First-principles data

(101) surface of α-cristobalite SiO2 with 4.9 Q³ silanols/nm², band of the Si-O stretch of OH bonded to Si (mixed with the bend of OH bonded to Si; motion of the slab's own bonds; the lower in wavenumber of 2 such; 2 modes per cell) at the reacting site after the step O-Ru(C5H5)* + H2O + H2O → O-Ru(OH)* + CpH + H2O (earlier: RuCp2 binds at O-H and loses Cp as CpH), 1.6 nm² surface cell by rev-vdW-DF2 (remark: not checked against measurements; the product may have lower forms) -> IR intensity per cell from the dynamic dipole normal to the surface 90 km/mol